Relaxed structures from a DFT study of these cases:
- an S vacancy with added F near the interface of h-BN on monolayer MoS2
- an S vacancy near the interface of h-BN on monolayer MoS2

They can include metastable forms and reference structures, such as a clean host or a free molecule. Learned potentials proposed many of the starting structures, and made any amorphous part.

A periodic cell (B126Mo26N126S51, charge -2, net moment 2 μB), relaxed in r2SCAN+rVV10:
329
Lattice="11.4384 0 0 0 19.8119 0 0 0 16.3476" pbc="T T T"
S 10.204 1.433 1.433
S 1.865 0.677 1.473
S 7.112 2.211 1.468
S 4.054 2.968 1.506
S 0.984 3.731 1.474
S 9.309 4.504 1.475
S 6.231 5.261 1.519
S 3.155 6.015 1.532
S 0.075 6.77 1.54
S 8.43 7.534 1.544
S 0.508 15.148 1.546
S 8.869 15.899 1.533
S 5.794 16.675 1.538
S 2.716 17.44 1.534
S 11.076 18.18 1.482
S 7.992 18.945 1.478
S 4.926 19.726 1.517
S 5.344 8.296 1.552
S 2.266 9.054 1.558
S 10.625 9.812 1.561
S 7.544 10.57 1.563
S 4.462 11.336 1.564
S 1.383 12.101 1.565
S 9.744 12.854 1.559
S 6.665 13.617 1.557
S 3.586 14.389 1.558
Mo 0.073 0.18 2.971
Mo 8.459 0.935 2.969
Mo 2.283 2.451 3.045
Mo 10.638 3.197 2.967
Mo 7.565 3.97 3.047
Mo 5.378 1.697 3.055
Mo 4.481 4.738 3.075
Mo 1.395 5.483 3.075
Mo 9.752 6.243 3.079
Mo 6.67 7.02 3.095
Mo 3.588 7.777 3.105
Mo 0.508 8.537 3.108
Mo 8.866 9.298 3.113
Mo 5.783 10.064 3.116
Mo 2.703 10.829 3.118
Mo 11.063 11.59 3.117
Mo 7.985 12.35 3.115
Mo 4.904 13.118 3.116
Mo 1.823 13.887 3.112
Mo 10.186 14.643 3.101
Mo 7.112 15.406 3.097
Mo 4.034 16.178 3.098
Mo 0.945 16.945 3.078
Mo 9.318 17.703 3.056
Mo 6.25 18.466 3.07
Mo 3.156 19.23 3.065
S 1.767 0.699 4.591
S 7.2 2.178 4.59
S 4.045 2.948 4.612
S 0.906 3.647 4.593
S 9.341 4.387 4.597
S 6.247 5.221 4.625
S 3.149 5.978 4.643
S 0.071 6.735 4.641
S 8.877 15.943 4.635
S 5.807 16.705 4.644
S 2.705 17.47 4.633
S 11.05 18.294 4.599
S 8.057 19.033 4.596
S 4.924 19.745 4.618
S 8.434 7.499 4.653
S 5.348 8.274 4.661
S 2.266 9.04 4.665
S 10.626 9.803 4.667
S 7.546 10.567 4.669
S 4.464 11.336 4.672
S 1.382 12.107 4.67
S 9.745 12.87 4.665
S 6.67 13.635 4.664
S 3.586 14.407 4.663
S 0.5 15.182 4.653
B 4.878 0.101 7.918
N 8.691 0.102 7.933
B 2.426 0.574 7.923
N 6.24 0.573 7.926
N 3.788 1.045 7.921
B 11.414 1.046 7.935
B 8.963 1.517 7.947
B 6.513 1.988 7.937
B 4.06 2.46 7.926
N 5.423 2.932 7.939
B 5.695 4.346 7.949
N 4.605 5.29 7.944
B 4.877 6.704 7.944
B 10.596 16.611 7.926
N 0.52 17.082 7.935
B 8.144 17.083 7.943
N 9.507 17.554 7.919
N 7.055 18.026 7.946
B 0.792 18.499 7.921
N 4.605 18.497 7.95
N 2.154 18.969 7.93
B 9.78 18.971 7.916
B 7.329 19.442 7.925
N 11.142 19.442 7.925
N 1.337 1.518 7.953
N 10.325 1.989 7.952
N 7.874 2.46 7.977
B 1.608 2.932 7.967
N 2.97 3.404 7.955
B 10.597 3.403 7.998
N 0.519 3.875 8.016
B 8.147 3.874 7.997
N 9.507 4.346 8.037
B 3.242 4.818 7.954
N 7.057 4.817 7.989
B 0.791 5.289 8.01
N 2.152 5.762 7.984
B 9.779 5.759 8.029
B 7.329 6.231 7.985
N 11.14 6.233 8.033
N 8.69 6.704 8.018
B 2.425 7.176 7.967
N 6.239 7.176 7.961
N 3.787 7.649 7.951
B 11.412 7.646 7.998
N 1.336 8.12 7.984
B 8.962 8.118 7.992
B 6.511 8.591 7.971
N 10.323 8.591 7.993
B 4.06 9.064 7.975
N 7.872 9.064 7.984
B 1.609 9.535 7.983
N 5.422 9.537 7.989
N 2.971 10.008 8.001
B 10.596 10.006 7.976
N 0.52 10.479 7.986
B 8.144 10.479 7.989
B 5.694 10.952 8.028
N 9.506 10.951 7.981
B 3.244 11.423 8.038
N 7.055 11.423 8.028
B 0.793 11.894 7.999
N 2.154 12.366 8.045
B 9.779 12.366 7.981
B 7.327 12.839 8.033
N 11.141 12.837 7.987
N 8.689 13.309 8.002
B 2.427 13.781 8.048
B 11.414 14.253 7.977
N 1.337 14.723 8.01
B 8.961 14.725 7.975
B 6.51 15.197 8.033
N 10.324 15.195 7.953
B 4.06 15.668 8.043
N 7.871 15.667 7.988
B 1.609 16.139 7.978
N 5.421 16.139 8.036
N 2.971 16.61 8.004
B 5.694 17.554 7.971
B 3.243 18.026 7.953
N 4.605 11.895 8.071
B 4.877 13.31 8.082
N 6.238 13.782 8.075
N 3.788 14.252 8.087
N 4.877 0.1 11.224
B 8.69 0.1 11.215
N 2.426 0.571 11.219
B 6.239 0.572 11.221
B 3.787 1.043 11.222
N 11.413 1.043 11.209
B 1.336 1.515 11.215
N 8.962 1.515 11.21
N 6.51 1.986 11.219
B 10.324 1.986 11.212
N 4.06 2.458 11.224
B 7.872 2.458 11.217
N 1.609 2.93 11.22
B 5.421 2.93 11.226
B 2.97 3.401 11.228
N 10.596 3.402 11.217
B 0.519 3.873 11.225
N 8.145 3.873 11.226
N 5.694 4.345 11.236
B 9.507 4.345 11.228
N 3.243 4.817 11.24
B 7.056 4.816 11.238
N 0.792 5.289 11.239
B 4.604 5.288 11.245
B 2.153 5.76 11.247
N 9.779 5.761 11.243
B 11.141 6.232 11.248
B 2.971 16.61 11.248
N 10.596 16.61 11.243
B 0.519 17.082 11.239
N 8.145 17.082 11.24
N 5.694 17.553 11.24
B 9.507 17.554 11.233
N 3.243 18.025 11.235
B 7.056 18.025 11.233
N 0.792 18.496 11.225
B 4.605 18.497 11.233
B 2.154 18.968 11.226
N 9.779 18.968 11.219
N 7.328 19.44 11.221
B 11.141 19.44 11.216
N 7.328 6.232 11.252
N 4.877 6.704 11.259
B 8.69 6.703 11.254
N 2.426 7.176 11.261
B 6.239 7.175 11.262
B 3.788 7.647 11.266
N 11.413 7.647 11.263
B 1.337 8.119 11.268
N 8.962 8.119 11.268
N 6.511 8.591 11.273
B 10.324 8.59 11.27
N 4.06 9.062 11.276
B 7.873 9.062 11.274
N 1.609 9.534 11.277
B 5.422 9.534 11.277
B 2.971 10.006 11.279
N 10.596 10.006 11.278
B 0.52 10.478 11.279
N 8.145 10.477 11.28
N 5.694 10.949 11.281
B 9.507 10.949 11.279
N 3.243 11.421 11.281
B 7.056 11.421 11.28
N 0.792 11.893 11.279
B 4.605 11.893 11.279
B 2.154 12.365 11.278
N 9.779 12.364 11.277
N 7.328 12.836 11.276
B 11.141 12.836 11.275
N 4.877 13.308 11.275
B 8.69 13.308 11.272
N 2.426 13.78 11.271
B 6.239 13.78 11.271
B 3.788 14.252 11.268
N 11.413 14.251 11.266
B 1.337 14.723 11.263
N 8.962 14.723 11.262
N 6.511 15.195 11.261
B 10.324 15.195 11.257
N 4.06 15.666 11.258
B 7.873 15.667 11.254
N 1.609 16.138 11.25
B 5.422 16.139 11.253
N 10.323 1.983 14.406
N 7.872 2.454 14.446
B 10.595 3.397 14.408
N 0.517 3.87 14.42
B 8.145 3.868 14.449
N 9.505 4.34 14.407
B 4.875 0.096 14.531
N 8.689 0.096 14.488
B 2.423 0.568 14.516
N 6.238 0.567 14.515
N 3.786 1.039 14.524
B 11.411 1.04 14.463
N 1.334 1.512 14.467
B 8.962 1.511 14.45
B 6.511 1.982 14.501
B 4.058 2.454 14.523
B 1.606 2.926 14.466
N 5.421 2.925 14.513
N 2.968 3.397 14.499
B 5.693 4.339 14.526
B 3.24 4.811 14.53
N 7.055 4.811 14.492
B 0.789 5.282 14.472
N 2.15 5.755 14.518
B 9.777 5.753 14.462
B 7.327 6.225 14.527
N 11.138 6.227 14.474
N 8.688 6.698 14.504
B 11.411 7.64 14.538
B 5.692 10.945 14.536
B 3.242 11.417 14.527
N 7.053 11.417 14.537
N 4.603 11.889 14.495
N 2.153 12.36 14.518
B 7.325 12.833 14.524
B 4.875 13.304 14.474
N 8.687 13.304 14.549
B 2.425 13.775 14.498
N 6.236 13.775 14.475
N 3.786 14.246 14.457
N 1.336 14.717 14.518
B 6.508 15.191 14.49
B 4.058 15.662 14.474
N 7.87 15.662 14.521
B 1.608 16.134 14.521
N 5.419 16.133 14.472
N 2.969 16.604 14.492
N 0.518 17.076 14.54
B 8.143 17.078 14.534
B 5.692 17.549 14.507
N 9.505 17.549 14.545
B 3.241 18.02 14.517
N 7.053 18.02 14.515
B 0.79 18.494 14.529
N 4.603 18.491 14.515
N 2.152 18.964 14.521
B 9.778 18.966 14.519
B 7.327 19.436 14.516
N 11.139 19.437 14.501
N 4.603 5.283 14.552
B 4.875 6.697 14.578
B 2.423 7.169 14.562
N 6.238 7.17 14.57
N 3.785 7.642 14.586
N 1.334 8.113 14.561
B 8.96 8.112 14.552
B 6.509 8.585 14.577
N 10.322 8.585 14.558
B 4.058 9.057 14.578
N 7.871 9.057 14.571
B 1.607 9.528 14.575
N 5.42 9.53 14.568
N 2.969 10.002 14.561
B 10.594 10 14.585
N 0.518 10.473 14.578
B 8.143 10.473 14.573
N 9.505 10.945 14.583
B 0.791 11.888 14.563
B 9.777 12.36 14.577
N 11.14 12.831 14.568
B 11.412 14.247 14.557
B 8.959 14.72 14.551
N 10.322 15.19 14.563
B 10.595 16.607 14.558

A periodic cell (B126Mo26N126S51, charge -1, net moment 1 μB), relaxed in r2SCAN+rVV10:
329
Lattice="11.4384 0 0 0 19.8119 0 0 0 16.3476" pbc="T T T"
S 10.561 1.115 1.43
S 2.192 0.338 1.49
S 7.487 1.869 1.468
S 4.424 2.635 1.501
S 1.353 3.414 1.462
S 9.703 4.158 1.481
S 6.619 4.922 1.518
S 3.537 5.69 1.527
S 0.459 6.447 1.534
S 8.818 7.204 1.54
S 5.731 7.97 1.548
S 9.24 15.579 1.531
S 6.157 16.344 1.537
S 3.082 17.116 1.541
S 0.015 17.899 1.501
S 8.345 18.616 1.465
S 5.278 19.394 1.517
S 2.65 8.732 1.553
S 11.009 9.491 1.556
S 7.928 10.249 1.559
S 4.845 11.013 1.561
S 1.764 11.78 1.562
S 10.123 12.536 1.556
S 7.041 13.295 1.554
S 3.961 14.064 1.558
S 0.883 14.836 1.55
Mo 8.834 0.566 2.965
Mo 2.644 2.125 3.037
Mo 11.061 2.847 2.972
Mo 7.954 3.625 3.046
Mo 0.398 19.72 3.017
Mo 5.744 1.359 3.052
Mo 4.859 4.405 3.069
Mo 1.776 5.158 3.072
Mo 10.142 5.912 3.075
Mo 7.057 6.687 3.091
Mo 3.971 7.452 3.1
Mo 0.893 8.213 3.103
Mo 9.251 8.972 3.109
Mo 6.168 9.74 3.112
Mo 3.085 10.506 3.114
Mo 0.005 11.268 3.114
Mo 8.364 12.03 3.111
Mo 5.283 12.794 3.114
Mo 2.199 13.566 3.113
Mo 10.56 14.326 3.1
Mo 7.482 15.086 3.095
Mo 4.402 15.852 3.103
Mo 1.316 16.634 3.09
Mo 9.682 17.39 3.051
Mo 6.61 18.136 3.07
Mo 3.511 18.903 3.075
S 2.13 0.392 4.601
S 7.574 1.827 4.575
S 4.412 2.618 4.605
S 1.304 3.328 4.602
S 9.742 4.05 4.581
S 6.631 4.883 4.62
S 3.531 5.654 4.637
S 0.456 6.412 4.639
S 8.822 7.17 4.648
S 9.246 15.624 4.633
S 6.175 16.375 4.646
S 3.075 17.143 4.647
S 11.405 17.981 4.607
S 8.415 18.688 4.602
S 5.286 19.416 4.621
S 5.734 7.949 4.656
S 2.65 8.716 4.661
S 11.01 9.48 4.664
S 7.931 10.245 4.665
S 4.847 11.011 4.668
S 1.763 11.781 4.668
S 10.122 12.549 4.663
S 7.047 13.311 4.66
S 3.964 14.076 4.665
S 0.872 14.86 4.657
B 4.762 0.201 7.927
N 8.575 0.201 7.902
B 2.311 0.672 7.911
N 6.124 0.673 7.925
N 3.673 1.144 7.919
B 11.299 1.145 7.891
N 1.222 1.616 7.901
B 8.847 1.617 7.919
N 10.209 2.089 7.903
B 3.946 2.56 7.93
B 1.494 3.032 7.914
N 2.857 3.503 7.928
B 10.481 3.504 7.947
N 0.404 3.975 7.943
B 3.129 4.918 7.949
N 2.039 5.861 7.948
B 2.311 7.276 7.95
B 8.03 17.182 7.922
N 9.393 17.653 7.915
N 6.94 18.125 7.917
B 0.677 18.597 7.936
N 2.038 19.068 7.943
B 9.664 19.069 7.896
B 7.213 19.541 7.909
N 11.026 19.541 7.895
B 6.397 2.088 7.951
N 7.759 2.56 7.969
N 5.308 3.031 7.968
B 8.031 3.974 8.009
B 5.581 4.446 7.999
N 9.392 4.446 8.011
N 6.942 4.917 8.043
B 0.676 5.39 7.959
N 4.491 5.389 7.987
B 9.664 5.861 8.023
B 7.214 6.331 8.045
N 11.025 6.333 7.997
B 4.763 6.803 7.99
N 6.124 7.275 8.027
N 3.674 7.748 7.961
B 11.297 7.747 7.981
N 1.221 8.22 7.954
B 8.847 8.218 8.02
B 6.396 8.69 8.004
N 10.208 8.691 7.998
B 3.945 9.163 7.968
N 7.757 9.162 8.009
B 1.494 9.635 7.966
N 5.307 9.635 7.984
N 2.856 10.108 7.973
B 10.481 10.106 7.982
N 0.405 10.579 7.984
B 8.03 10.577 7.983
N 9.392 11.05 7.98
B 5.579 11.05 7.989
B 3.128 11.523 8.011
N 6.94 11.522 7.98
B 0.678 11.994 8.015
N 4.489 11.995 8.017
N 2.039 12.466 8.046
B 9.665 12.465 7.984
B 7.213 12.938 7.98
N 11.027 12.937 8.018
B 4.761 13.41 8.032
N 8.575 13.409 7.974
N 6.123 13.881 8.005
B 11.3 14.353 8.025
B 8.848 14.824 7.966
B 6.395 15.296 7.984
N 10.21 15.295 7.988
B 3.944 15.768 8.044
N 7.757 15.767 7.951
B 1.494 16.239 8.035
N 5.305 16.239 8.004
N 2.855 16.711 8.043
B 10.482 16.71 7.959
N 0.405 17.181 7.984
B 5.578 17.654 7.957
B 3.127 18.125 7.979
N 4.489 18.597 7.957
N 8.575 6.804 8.054
B 2.311 13.882 8.068
N 3.672 14.353 8.073
N 1.222 14.824 8.069
N 4.763 0.198 11.22
B 8.576 0.198 11.211
N 2.312 0.67 11.214
B 6.124 0.67 11.217
B 3.673 1.142 11.217
N 11.299 1.141 11.204
B 1.222 1.613 11.21
N 8.848 1.613 11.206
N 6.397 2.085 11.215
B 10.21 2.085 11.207
N 3.945 2.557 11.22
B 7.758 2.557 11.214
N 1.495 3.028 11.216
B 5.307 3.028 11.223
B 2.856 3.5 11.224
N 10.482 3.5 11.214
B 0.405 3.972 11.221
N 8.031 3.972 11.222
N 5.579 4.444 11.233
B 9.393 4.443 11.225
N 3.128 4.915 11.237
B 6.941 4.915 11.235
N 0.678 5.387 11.236
B 4.49 5.387 11.243
B 2.039 5.858 11.244
N 9.665 5.859 11.24
N 7.214 6.331 11.249
B 11.027 6.33 11.245
N 1.495 16.237 11.246
B 5.307 16.237 11.25
B 2.856 16.709 11.244
N 10.482 16.708 11.237
B 0.405 17.18 11.234
N 8.031 17.18 11.235
N 5.58 17.652 11.236
B 9.393 17.652 11.228
N 3.129 18.124 11.231
B 6.941 18.123 11.229
N 0.677 18.595 11.22
B 4.49 18.595 11.229
B 2.039 19.067 11.221
N 9.665 19.067 11.213
N 7.214 19.538 11.217
B 11.027 19.538 11.211
N 4.763 6.802 11.257
B 8.576 6.802 11.252
N 2.312 7.274 11.26
B 6.125 7.274 11.26
B 3.673 7.745 11.265
N 11.299 7.746 11.261
B 1.222 8.217 11.266
N 8.848 8.218 11.265
N 6.397 8.689 11.272
B 10.21 8.689 11.268
N 3.946 9.161 11.275
B 7.759 9.161 11.273
N 1.495 9.632 11.275
B 5.308 9.632 11.276
B 2.856 10.104 11.277
N 10.482 10.104 11.276
B 0.405 10.576 11.277
N 8.031 10.576 11.278
N 5.58 11.047 11.28
B 9.393 11.048 11.277
N 3.129 11.519 11.28
B 6.942 11.519 11.278
N 0.677 11.991 11.277
B 4.491 11.991 11.278
B 2.039 12.463 11.276
N 9.665 12.463 11.275
N 7.214 12.934 11.274
B 11.027 12.935 11.272
N 4.763 13.406 11.273
B 8.575 13.406 11.269
N 2.312 13.878 11.269
B 6.125 13.878 11.269
B 3.673 14.35 11.266
N 11.299 14.35 11.263
B 1.222 14.822 11.26
N 8.848 14.821 11.258
N 6.397 15.293 11.257
B 10.21 15.293 11.253
N 3.946 15.765 11.255
B 7.758 15.765 11.25
N 7.758 2.554 14.439
B 8.03 3.968 14.424
N 9.391 4.441 14.417
N 6.941 4.912 14.428
B 4.762 0.194 14.516
N 8.575 0.195 14.511
B 2.31 0.666 14.512
N 6.124 0.667 14.51
N 3.672 1.137 14.516
B 11.297 1.138 14.495
N 1.221 1.61 14.507
B 8.847 1.611 14.472
B 6.397 2.082 14.478
N 10.208 2.083 14.46
B 3.946 2.553 14.51
B 1.493 3.025 14.51
N 5.308 3.025 14.476
N 2.856 3.496 14.517
B 10.48 3.497 14.454
N 0.403 3.969 14.484
B 5.58 4.439 14.47
B 3.128 4.911 14.528
B 0.675 5.383 14.513
N 4.49 5.382 14.507
N 2.038 5.854 14.547
B 9.663 5.854 14.456
B 7.213 6.325 14.462
N 11.024 6.326 14.499
B 4.763 6.797 14.532
N 8.574 6.798 14.46
N 6.124 7.269 14.506
B 11.297 7.74 14.548
B 8.846 8.211 14.52
B 6.396 8.683 14.546
N 10.208 8.684 14.548
N 7.757 9.155 14.546
B 0.677 11.988 14.543
N 4.489 11.988 14.547
N 2.039 12.46 14.514
N 11.027 12.931 14.533
B 4.761 13.403 14.52
B 2.311 13.874 14.478
N 6.123 13.875 14.54
N 3.672 14.346 14.471
B 11.299 14.346 14.502
N 1.222 14.817 14.457
B 6.395 15.29 14.534
N 10.21 15.288 14.516
B 3.944 15.761 14.472
B 1.494 16.232 14.457
N 5.305 16.233 14.5
N 2.855 16.703 14.451
B 10.482 16.704 14.508
N 0.404 17.175 14.471
B 8.03 17.177 14.545
B 5.578 17.648 14.517
N 9.392 17.647 14.531
B 3.127 18.119 14.482
N 6.94 18.12 14.539
B 0.676 18.59 14.489
N 4.488 18.591 14.503
N 2.038 19.062 14.488
B 9.664 19.063 14.518
B 7.213 19.536 14.525
N 11.026 19.534 14.499
B 2.31 7.269 14.576
N 3.673 7.74 14.578
N 1.22 8.213 14.585
B 3.945 9.156 14.586
B 1.493 9.628 14.588
N 5.307 9.628 14.576
N 2.856 10.101 14.587
B 10.481 10.099 14.574
N 0.405 10.572 14.576
B 8.03 10.571 14.577
B 5.578 11.044 14.574
N 9.392 11.043 14.58
B 3.128 11.516 14.552
N 6.94 11.515 14.581
B 9.665 12.459 14.568
B 7.212 12.931 14.571
N 8.575 13.402 14.57
B 8.848 14.818 14.551
N 7.757 15.761 14.551

A periodic cell (B126Mo26N126S51, charge -3, net moment 1 μB), relaxed in r2SCAN+rVV10:
329
Lattice="11.4384 0 0 0 19.8119 0 0 0 16.3476" pbc="T T T"
S 10.21 1.707 1.427
S 4.93 0.187 1.516
S 1.871 0.949 1.469
S 7.117 2.482 1.464
S 4.062 3.237 1.502
S 0.991 4 1.47
S 9.318 4.771 1.472
S 6.241 5.527 1.516
S 3.164 6.281 1.53
S 0.086 7.037 1.54
S 8.445 7.801 1.543
S 0.522 15.43 1.547
S 8.881 16.18 1.532
S 5.803 16.955 1.538
S 2.724 17.717 1.535
S 11.083 18.456 1.478
S 7.996 19.221 1.474
S 5.358 8.564 1.552
S 2.28 9.325 1.56
S 10.642 10.086 1.562
S 7.563 10.846 1.565
S 4.48 11.615 1.567
S 1.4 12.381 1.567
S 9.762 13.135 1.56
S 6.682 13.9 1.559
S 3.601 14.672 1.56
Mo 0.078 0.456 2.967
Mo 8.466 1.21 2.963
Mo 2.29 2.721 3.041
Mo 10.647 3.465 2.964
Mo 7.574 4.236 3.042
Mo 5.385 1.969 3.052
Mo 4.49 5.003 3.07
Mo 1.405 5.746 3.071
Mo 9.763 6.505 3.076
Mo 6.682 7.283 3.089
Mo 3.601 8.041 3.101
Mo 0.522 8.803 3.104
Mo 8.883 9.566 3.109
Mo 5.8 10.335 3.112
Mo 2.72 11.104 3.115
Mo 11.079 11.868 3.114
Mo 8.005 12.633 3.112
Mo 4.921 13.403 3.113
Mo 1.839 14.173 3.111
Mo 10.199 14.928 3.098
Mo 7.126 15.692 3.095
Mo 4.044 16.461 3.096
Mo 0.953 17.228 3.077
Mo 9.325 17.985 3.052
Mo 6.258 18.746 3.068
Mo 3.161 19.507 3.062
S 4.929 0.207 4.615
S 1.771 0.974 4.588
S 7.207 2.449 4.586
S 4.052 3.218 4.608
S 0.914 3.916 4.59
S 9.349 4.654 4.593
S 6.257 5.487 4.618
S 3.158 6.245 4.636
S 0.082 7.002 4.634
S 8.447 7.766 4.644
S 0.513 15.463 4.649
S 8.888 16.226 4.63
S 5.817 16.984 4.64
S 2.713 17.747 4.63
S 11.056 18.573 4.597
S 8.063 19.311 4.593
S 5.363 8.542 4.652
S 2.28 9.31 4.656
S 10.642 10.075 4.658
S 7.565 10.842 4.659
S 4.482 11.614 4.662
S 1.399 12.386 4.661
S 9.763 13.15 4.658
S 6.688 13.917 4.656
S 3.602 14.689 4.657
B 4.875 0.016 7.916
B 2.423 0.489 7.944
N 6.237 0.487 7.933
N 3.785 0.96 7.934
B 6.51 1.903 7.938
B 4.057 2.375 7.929
N 5.42 2.846 7.934
B 5.692 4.26 7.928
B 3.239 4.732 7.939
N 4.602 5.205 7.926
B 4.874 6.62 7.932
N 6.236 7.092 7.948
N 10.321 15.11 7.945
B 10.594 16.526 7.931
N 0.517 16.997 7.941
B 8.142 16.997 7.942
B 5.691 17.468 7.945
N 9.505 17.469 7.941
B 3.24 17.941 7.936
N 7.053 17.94 7.943
B 0.789 18.414 7.943
N 4.602 18.412 7.932
N 2.151 18.885 7.946
B 7.327 19.356 7.935
N 8.688 0.016 7.967
B 11.411 0.96 7.97
N 1.334 1.432 7.987
B 8.96 1.431 7.967
N 10.322 1.903 7.974
N 7.871 2.374 7.981
B 1.605 2.846 7.979
N 2.967 3.318 7.958
B 10.594 3.318 7.995
N 0.516 3.789 8.013
B 8.143 3.788 7.978
N 9.504 4.26 8.014
N 7.054 4.732 7.959
B 0.788 5.203 7.984
N 2.15 5.676 7.964
B 9.776 5.674 7.986
B 7.326 6.147 7.95
N 11.137 6.147 7.991
N 8.687 6.619 7.974
B 2.423 7.091 7.952
N 3.785 7.564 7.956
B 11.41 7.561 7.96
N 1.334 8.035 7.966
B 8.959 8.034 7.959
B 6.508 8.507 7.975
N 10.321 8.506 7.96
B 4.058 8.979 7.994
N 7.87 8.979 7.981
B 1.607 9.45 7.981
N 5.419 9.451 8.022
N 2.969 9.922 8.025
B 10.593 9.922 7.96
N 0.518 10.393 7.983
B 8.141 10.394 7.996
N 9.503 10.866 7.983
B 0.79 11.808 7.995
N 2.152 12.28 8.047
B 9.776 12.281 7.979
B 7.324 12.752 8.04
N 11.139 12.751 7.98
N 8.686 13.224 8.004
B 2.424 13.695 8.03
B 11.411 14.167 7.962
N 1.335 14.637 7.987
B 8.958 14.639 7.967
B 6.507 15.11 8.011
B 4.057 15.581 8.006
N 7.869 15.581 7.977
B 1.607 16.053 7.957
N 5.418 16.052 8.001
N 2.968 16.524 7.972
B 9.778 18.885 7.95
N 11.139 19.357 7.972
B 5.691 10.866 8.056
B 3.241 11.337 8.054
N 7.052 11.338 8.053
N 4.602 11.809 8.096
B 4.874 13.223 8.078
N 6.235 13.695 8.07
N 3.785 14.166 8.065
N 4.874 0.015 11.226
B 8.687 0.015 11.217
N 2.423 0.486 11.221
B 6.235 0.487 11.222
B 3.784 0.958 11.223
N 11.41 0.958 11.21
B 1.333 1.43 11.215
N 8.959 1.43 11.209
N 6.508 1.902 11.218
B 10.321 1.902 11.211
N 4.057 2.373 11.223
B 7.87 2.373 11.215
N 1.606 2.845 11.218
B 5.418 2.845 11.223
B 2.967 3.317 11.224
N 10.593 3.317 11.213
B 0.516 3.788 11.22
N 8.142 3.789 11.22
N 5.691 4.26 11.23
B 9.504 4.26 11.222
N 3.24 4.732 11.234
B 7.053 4.731 11.231
N 0.789 5.204 11.232
B 4.602 5.203 11.238
B 2.15 5.675 11.24
N 9.776 5.676 11.235
N 7.325 6.147 11.243
B 11.138 6.147 11.24
N 4.874 6.619 11.25
B 8.687 6.618 11.246
N 10.593 16.525 11.247
B 0.517 16.997 11.243
N 8.142 16.997 11.243
N 5.691 17.468 11.243
B 9.504 17.469 11.237
N 3.24 17.94 11.239
B 7.053 17.94 11.236
N 0.789 18.411 11.229
B 4.602 18.412 11.235
B 2.151 18.884 11.229
N 9.776 18.883 11.223
N 7.325 19.355 11.223
B 11.138 19.355 11.22
N 2.423 7.091 11.253
B 6.236 7.09 11.253
B 3.785 7.562 11.257
N 11.41 7.562 11.255
B 1.333 8.034 11.259
N 8.959 8.034 11.259
N 6.508 8.505 11.264
B 10.321 8.505 11.262
N 4.057 8.977 11.268
B 7.87 8.977 11.266
N 1.606 9.449 11.27
B 5.419 9.449 11.269
B 2.968 9.921 11.271
N 10.593 9.921 11.271
B 0.516 10.393 11.273
N 8.142 10.392 11.273
N 5.691 10.864 11.275
B 9.504 10.864 11.273
N 3.24 11.336 11.275
B 7.053 11.336 11.274
N 0.789 11.808 11.275
B 4.602 11.808 11.275
B 2.151 12.28 11.274
N 9.776 12.279 11.274
N 7.325 12.751 11.273
B 11.138 12.751 11.273
N 4.874 13.223 11.273
B 8.687 13.223 11.271
N 2.423 13.695 11.271
B 6.236 13.695 11.27
B 3.785 14.167 11.268
N 11.41 14.166 11.267
B 1.334 14.638 11.264
N 8.959 14.638 11.263
N 6.508 15.11 11.262
B 10.321 15.11 11.259
N 4.057 15.582 11.259
B 7.87 15.582 11.257
N 1.606 16.053 11.254
B 5.419 16.054 11.255
B 2.968 16.525 11.251
B 11.408 0.958 14.428
N 1.331 1.429 14.435
B 8.959 1.428 14.428
N 10.32 1.9 14.375
N 7.869 2.371 14.438
B 10.591 3.314 14.405
N 0.514 3.787 14.418
N 9.502 4.257 14.423
B 4.873 0.014 14.54
N 8.686 0.014 14.46
B 2.42 0.487 14.501
N 6.235 0.485 14.512
N 3.782 0.957 14.514
B 6.508 1.9 14.499
B 4.055 2.372 14.518
B 1.603 2.843 14.453
N 5.418 2.843 14.513
N 2.965 3.315 14.492
B 8.142 3.785 14.461
B 5.69 4.257 14.535
B 3.237 4.729 14.532
N 7.052 4.728 14.508
B 0.786 5.199 14.487
N 2.147 5.672 14.523
B 9.774 5.67 14.492
B 7.324 6.143 14.541
N 11.135 6.143 14.501
N 8.685 6.615 14.526
B 4.056 8.975 14.54
N 5.417 9.448 14.518
N 2.967 9.919 14.522
B 5.689 10.863 14.496
B 3.239 11.334 14.5
N 7.051 11.335 14.501
N 4.6 11.806 14.461
N 2.15 12.277 14.508
B 7.322 12.75 14.511
B 4.872 13.221 14.471
N 8.684 13.221 14.543
B 2.422 13.692 14.514
N 6.233 13.692 14.475
N 3.783 14.163 14.476
N 1.333 14.635 14.544
B 6.505 15.108 14.512
B 4.055 15.579 14.512
N 7.867 15.579 14.537
N 5.416 16.05 14.509
N 2.966 16.522 14.531
N 0.515 16.995 14.55
B 8.14 16.996 14.545
B 5.689 17.466 14.54
N 9.502 17.468 14.537
B 3.238 17.939 14.544
N 7.051 17.938 14.529
B 0.786 18.412 14.521
N 4.6 18.41 14.542
N 2.148 18.883 14.518
B 9.775 18.883 14.495
B 7.325 19.354 14.514
N 11.137 19.355 14.465
N 4.6 5.201 14.554
B 4.872 6.616 14.569
B 2.421 7.087 14.559
N 6.234 7.088 14.559
N 3.783 7.56 14.56
B 11.408 7.558 14.558
N 1.332 8.031 14.56
B 8.957 8.03 14.564
B 6.506 8.504 14.552
N 10.319 8.503 14.571
N 7.868 8.976 14.553
B 1.605 9.446 14.561
B 10.592 9.918 14.585
N 0.516 10.39 14.568
B 8.139 10.391 14.551
N 9.502 10.863 14.569
B 0.788 11.805 14.559
B 9.774 12.278 14.572
N 11.137 12.749 14.57
B 11.409 14.165 14.574
B 8.956 14.637 14.562
N 10.319 15.108 14.577
B 1.604 16.052 14.551
B 10.591 16.524 14.566
